Computed values

Formula, Space group, System, Method, Remark, ¹⁸¹Ta hyperfine matrix eigenvalue with the smallest absolute value [MHz], A(¹⁸¹Ta) principal component (intermediate in magnitude) [MHz], Principal ¹⁸¹Ta hyperfine coupling constant (largest in magnitude) [MHz]
α-Al2O3, R-3c, "Ta replacing Al (TaAl), charge -1, spin 3/2, about C3 symmetry, nucleus: Ta with 6 O at 2.11 to 2.16 Å, part of the defect and with the most spin", HSE06, "transition-metal guests' couplings missed their lab check; much of the isotropic part may be the PAW potential's error; the PAW potential made test molecules' isotropic parts too large; the orbital term is left out, and may be large; the isotropic part lacks core polarization; in a test radical the isotropic part was over 25% off the all-electron value", -443, -443, -444